amorphous mixed oxide of indium, gallium and zinc in the atomic proportions 3:2:1, 12 O atoms (those within 4 Å of the defect) at an O vacancy holding one H (charge +1; as H on metal; the missing O was bonded to 4 In; nearest metals In at 2.0 Å, In at 2.2 Å, In at 2.2 Å, In at 2.3 Å and Ga at 3.3 Å)
functional: r²SCAN
remark: not checked against measurements; a learned potential made the glass; without the cell's charged background, about 0.2 eV higher per unit of positive charge
mean initial-state O 1s core-level shift (CLS) in binding energy vs. the same atoms without the defect: 0.22 eV

amorphous form of In2O3, 11 O atoms (those within 4 Å of the defect) at an O vacancy (charge +2; the missing O was bonded to 4 In; nearest metals In at 2.1 Å, In at 2.1 Å, In at 2.6 Å, In at 3.0 Å and In at 3.5 Å)
functional: r²SCAN
remark: not checked against measurements; a learned potential made the glass; without the cell's charged background, about 0.2 eV higher per unit of positive charge
mean initial-state O 1s core-level shift (CLS) in binding energy vs. the same atoms without the defect: 0.15 eV

amorphous mixed oxide of indium, gallium and zinc in the atomic proportions 2:3:1, 10 non-hydroxyl O atoms (those within 4 Å of the defect) at interstitial H (charge -1; as a hydroxyl; nearest metals Ga at 2.4 Å, Ga at 2.8 Å, Zn at 2.8 Å, In at 2.9 Å and In at 3.1 Å)
functional: r²SCAN
remark: not checked against measurements; a learned potential made the glass; it may ionize in a larger cell; metals trap two of the electrons, and in HSE06 such forms are almost never as stable as charge +1; includes a lasting rearrangement of the glass; without the cell's charged background, about 0.2 eV higher per unit of positive charge
mean initial-state O 1s core-level shift (CLS) in binding energy vs. the same atoms without the defect: -0.04 eV

In-Ga-O in the amorphous phase (In:Ga at. ratio 1:1), 14 O atoms (those within 4 Å of the defect) at an O vacancy holding one H (charge +1; as H on metal; the missing O was bonded to 2 In and 2 Ga; nearest metals Ga at 2.1 Å, In at 2.2 Å, Ga at 2.4 Å, In at 2.9 Å and In at 3.4 Å)
functional: r²SCAN
remark: not checked against measurements; a learned potential made the glass; the structure isn't a minimum in HSE06; without the cell's charged background, about 0.2 eV higher per unit of positive charge
mean initial-state O 1s core-level shift (CLS) in binding energy vs. the same atoms without the defect: 0.28 eV